DFT results

We ran r2SCAN with a full core hole on an O atom (neighbours Ga at 1.83 Å (which has 4 O), Zn at 2.05 Å (5 O), Zn at 2.20 Å (5 O), In at 2.27 Å (6 O); 3.55 Å from the defect) at an O vacancy (charge +2; the missing O was bonded to 1 In, 2 Ga and 1 Zn; nearest metals In at 2.4 Å, Ga at 2.5 Å, Zn at 2.5 Å, Ga at 2.7 Å and Ga at 3.3 Å) in underdense amorphous InGaZnO4 of density 5.53 g/cm³ (broadening = 1 eV, energy calibrated to expt. ZnO peak) (remark: not checked against measurements; a learned potential made the glass) and found that its oxygen K-edge photoabsorption cross section at peak 1 of 3 is 1.12 Mb, its oxygen K-edge photoabsorption cross section at peak 2 of 3 is 0.74 Mb and its O K-edge NEXAFS cross section at the 3rd of 3 maxima is 0.57 Mb. We ran binary-encounter-Bethe (BEB) theory on Hartree-Fock orbitals with an ωB97M-V threshold on gaseous MoCp2F2 (name: bis(cyclopentadienyl)difluoromolybdenum) (remark: not checked against measurements; Hartree-Fock's electronic state may differ from DFT's) and found that its maximum total EI cross section is 27.2 Å² and its electron impact energy at maximum σ_ion is 82 eV.